First-principles data

At the HSE06 level, interstitial O near the interface of SiO2 on 4H-SiC(11-20) (1.4 Å into the 4H-SiC from interface 1, bonded to 2 Si at charge +2, bonded to 3 Si at charge -2) (remark: one site in one model; its rebonding leaves an atom further out short of a bond; the defect moves or rebonds away from this site) shows a net spin polarization N↑ − N↓ in charge state +1 of 1 Bohr magnetons, a d(O–Si), shortest bond of the O atom, q = +1 of 1.603 angstrom, an intrinsic atomic orbital (IAO) partial charge of O in charge state +1 of -0.92 e and a maximum on-site spin moment from Hirshfeld partitioning, on C, charge state +1 of 0.54 Bohr magnetons.